PET-MAD-S 1.6 (machine-learned potential) predicts that CaGeTeSe (P2/m) has a bulk modulus B_0 of 49 GPa.
MACE-MPA-0 (machine-learned potential) predicts that tetragonal LiAgGa2S4 (I-4, no. 82) has a bulk modulus B_0 of 50 GPa.